Computed values

Mg₅Pd₆Ga [Immm, No. 71] by r2SCAN => formation energy -0.72 eV atom⁻¹
Na₄PtO₄ [C2/m, No. 12] by r2SCAN => formation energy -1.31 eV atom⁻¹
Ba₂BiBr [R3̄m, No. 166] by r2SCAN+rVV10 => formation energy -1.70 eV atom⁻¹
Sr2Np2O7 [P21/m] by r2SCAN => formation energy -3.41 eV atom⁻¹